PBEsol run on Ga5In2P7 (R3m) finished: transverse speed of sound in a polycrystal = 3.197 km/s, elastic Debye temperature = 380.0 K
PBEsol run on NaKSe (F-43m) finished: transverse speed of sound in a polycrystal = 1.785 km/s, elastic Debye temperature = 188.3 K